TiRuO3 in R3c, under biaxial strain of -2% in the (0001) plane | PBEsol | computed band gap 0.2 eV
AgPd6AuSn4 in C2/m, under biaxial strain of +2% in the (001) plane | PBEsol | lattice constant a 14.06 Å | lattice constant b 4.641 Å | lattice constant c 7.782 Å | density 11.50 g/cm³ | mean distance to the nearest neighbour 2.713 Å | shortest distance from Ag to its first shell of neighbours 2.830 Å